Computed values

Task: estimate the PBE result for O3 Pr1 Ti1 (R-3c) (biaxial ε∥ = -2%, (0001) plane).
Answer: lattice parameter a 5.471 angstrom, length of lattice vector c 13.82 angstrom, density 6.582 g/cm³, mean distance to the closest neighbouring atom 2.071 angstrom, minimum distance from Ti to its nearest neighbors 1.975 angstrom and longest Ti bond length in the first coordination shell 1.975 angstrom

Q: What does PBE+U give for GdNi12B6 (R-3m)?
A: The cell volume per atom is 10.1 Å³ per atom.

Q: What does AM05 give for Si1 V1 (Cmmm) (at the lattice parameters of TiSi)?
A: The theoretical VBM–CBM gap is 0.00 eV.

Task: estimate the PBE result for B1 C1 Ta4 (I422) (shear strain of +2.25% between the [001] and [100] directions).
Answer: electronic density of states near the Fermi level (within about 0.2 eV) 0.502 states/eV per atom, energy relative to the unstrained structure 3.095 meV/atom and τ 3.347 GPa